Computed values

| formula | symmetry | method | result |
|---|---|---|---|
| Y3IrPd2Sn3 | P-62m | r²SCAN | ħω_p (intraband, unscreened) 3.41 eV; smallest eigenvalue of the unscreened plasma frequency tensor 2.99 eV; lowest plasmon frequency 14.42 eV; solar absorptivity of the opaque material 52 %; daylight transmission at 10 nm thickness 26 %; spectral width of the hyperbolic regime 0.00 eV |
| BaRh6Sb4 | P-6m2 | r²SCAN | ħω_p (intraband, unscreened) 3.07 eV; smallest eigenvalue of the unscreened plasma frequency tensor 2.94 eV; lowest plasmon frequency 16.16 eV; solar absorptivity of the opaque material 47 %; daylight transmission at 10 nm thickness 22 %; spectral width of the hyperbolic regime 0.00 eV |
| Ca3Zn2Sn | Cmmm | r²SCAN | ħω_p (intraband, unscreened) 5.38 eV; smallest eigenvalue of the unscreened plasma frequency tensor 5.14 eV; lowest plasmon frequency 11.66 eV; −ε′/ε″ (633 nm) 0.55; solar absorptivity of the opaque material 34 %; daylight transmission at 10 nm thickness 37 % |
| Ni6Zn2B | Fm-3m | r²SCAN | ħω_p (intraband, unscreened) 3.19 eV; lowest plasmon frequency 15.87 eV; −ε′/ε″ (633 nm) 0.59; solar absorptivity of the opaque material 36 %; daylight transmission at 10 nm thickness 30 %; absorptive part ε2 of the interband dielectric function averaged from 800 to 2500 nm 58 |
| In8Ga2Bi | C2/m | r²SCAN | ħω_p (intraband, unscreened) 6.73 eV; smallest eigenvalue of the unscreened plasma frequency tensor 6.57 eV; lowest plasmon frequency 11.26 eV; −ε′/ε″ (633 nm) 1.7; solar absorptivity of the opaque material 14 %; daylight transmission at 10 nm thickness 13 % |
| PrFe2Si2 | I4/mmm | r²SCAN | ħω_p (intraband, unscreened) 3.83 eV; smallest eigenvalue of the unscreened plasma frequency tensor 3.50 eV; lowest plasmon frequency 15.78 eV; solar absorptivity of the opaque material 49 %; daylight transmission at 10 nm thickness 33 %; spectral width of the hyperbolic regime 0.00 eV |
| La5TeS4 | Immm | r2SCAN+rVV10 | ħω_p (intraband, unscreened) 4.86 eV; smallest eigenvalue of the unscreened plasma frequency tensor 4.53 eV; lowest plasmon frequency 11.46 eV; −ε′/ε″ (633 nm) 1.0; solar absorptivity of the opaque material 41 %; daylight transmission at 10 nm thickness 75 % |
| Ti6Ni16Ge7 | Fm-3m | r²SCAN | ħω_p (intraband, unscreened) 2.01 eV; lowest plasmon frequency 19.05 eV; −ε′/ε″ (633 nm) 0.11; solar absorptivity of the opaque material 40 %; daylight transmission at 10 nm thickness 22 %; absorptive part ε2 of the interband dielectric function averaged from 800 to 2500 nm 48 |
| La3Pt4Al2 | C2/m | r²SCAN | ħω_p (intraband, unscreened) 3.47 eV; smallest eigenvalue of the unscreened plasma frequency tensor 2.90 eV; lowest plasmon frequency 13.02 eV; −ε′/ε″ (633 nm) 0.28; solar absorptivity of the opaque material 42 %; daylight transmission at 10 nm thickness 35 % |
| Fe3Pt | R-3m | r²SCAN | ħω_p (intraband, unscreened) 6.60 eV; smallest eigenvalue of the unscreened plasma frequency tensor 6.34 eV; lowest plasmon frequency 13.44 eV; −ε′/ε″ (633 nm) 0.21; solar absorptivity of the opaque material 34 %; daylight transmission at 10 nm thickness 24 % |
| Zr3Ir2CuGa2Al | Amm2 | r²SCAN | ħω_p (intraband, unscreened) 3.52 eV; smallest eigenvalue of the unscreened plasma frequency tensor 1.32 eV; lowest plasmon frequency 16.54 eV; solar absorptivity of the opaque material 42 %; daylight transmission at 10 nm thickness 21 %; spectral width of the hyperbolic regime 0.35 eV |
| Ti5Rh6Cu | Immm | r²SCAN | ħω_p (intraband, unscreened) 3.44 eV; smallest eigenvalue of the unscreened plasma frequency tensor 2.22 eV; lowest plasmon frequency 11.09 eV; solar absorptivity of the opaque material 44 %; daylight transmission at 10 nm thickness 19 %; spectral width of the hyperbolic regime 0.00 eV |